Calculated properties

- wurtzite AlN, point defect Mg_Al, charge 0, spin 1/2, about C3v symmetry, nucleus: Al with 4 N at 1.87 to 1.91 Å, 1.91 Å from the atom with the most spin, mean of 3 alike: r2SCAN on HSE06 geometries ²⁷Al nuclear quadrupole coupling constant (NQCC) 5.00 MHz, spin density integrated over the atom's Voronoi cell -0.004 electrons
- α-Al₂O₃ (R-3c), point defect Ga_Al, charge +1, spin 1/2, about C1 symmetry, nucleus: Al with 6 O at 1.82 to 2.00 Å, 1.85 Å from the atom with the most spin: r2SCAN on HSE06 geometries ²⁷Al nuclear quadrupole coupling constant (NQCC) -2.95 MHz, spin density integrated over the atom's Voronoi cell -0.007 electrons